Simulation summary

At the learned potential, on a structure that it relaxed and DFT didn't level, the (101) MoSrO3 surface (space group Imma, No. 74) (slab: large) shows an adsorption energy of N by a learned potential, on a structure that it relaxed and DFT didn't of -0.43 eV, an adsorption energy of O by a learned potential, on a structure that it relaxed and DFT didn't of -1.01 eV and an adsorption energy of N less that of O by a learned potential, on a structure that it relaxed and DFT didn't of 0.58 eV.

At the learned potential, on a structure that it relaxed and DFT didn't level, the (011) Fe4Sc3Ge4 surface (space group Immm, No. 71) (slab: large) shows an adsorption energy of N by a learned potential, on a structure that it relaxed and DFT didn't of -0.71 eV.

According to learned potential, on a structure that it relaxed and DFT didn't, the (100) surface of Fe2BeSi (space group I4/mmm) (slab: large) has an adsorption energy of N by a learned potential, on a structure that it relaxed and DFT didn't of -0.56 eV, an adsorption energy of O by a learned potential, on a structure that it relaxed and DFT didn't of -1.17 eV and an adsorption energy of N less that of O by a learned potential, on a structure that it relaxed and DFT didn't of 0.608 eV.